TcBe22 (Fd-3m)
functional: DFT (r2SCAN)
shortest Be–Be distance: 2.03 Å
shortest Tc–Be bond length: 2.49 Å